Calculated properties

Crystal	Symmetry	System	Method	Result
cubic AlIn₃Sb₄	#221	-	PET-OMat-S (machine-learned potential)	formation energy 0.07 eV per atom
IrCuAl₂	-	slab model of the (110) surface, about 8 Å thick, with platinum in place of the outermost aluminum	WC	computed band gap 0.00 eV